When host-network oxygen near the interface of a-In$_2$O$_3$ covered by a-HfO$_2$ (2.6 Å into the amorphous In2O3 from interface 2, total charge +1, reaction: O-H → H on another O, sought towards the channel's middle) is calculated with r²SCAN (remark: one path at one site in one model; the end differs between HSE06 and r2SCAN; only H's modes are counted; not checked against measurements), the ZPE correction to E$_a$,fwd with ordinary hydrogen (protium) is -0.140 eV, the ΔZPE of the forward barrier for D is -0.099 eV, the zero-point contribution to the barrier of the back reaction with hydrogen is -0.142 eV, the ZPE correction to the reverse activation energy (D) is -0.100 eV, the ZPE correction to the reaction energy (H) is 0.002 eV and the difference in zero-point energy between products and reactants, with deuterium is 0.001 eV.